According to v2-sregTM, SnSi₇C₂ (Cm) has a DOS within ~0.4 eV of EF of 0.058 states/eV per atom.

At the DFT-r2SCAN level, a Co-for-Cr substitution in CrNi₅Cu₂ (I4/mmm) (1 of 4 replaced) shows a DOS within ~0.4 eV of EF of 0.923 states/eV per atom, a spin polarization P close to the Fermi level of -20.73 %, a total spin moment per cell of 19.6 μB and a largest atomic spin magnetic moment of 2.472 μB.